First-principles data

## Ga(NH3)5(H2O)³⁺ (aq), octahedral, S = 0
B3LYP-D4/C-PCM with no outer waters results
shortest bond length from Ga to ammonia: 2.071 Å
longest bond length from Ga to ammonia: 2.084 Å
distance between gallium and the coordinated water oxygen: 2.152 Å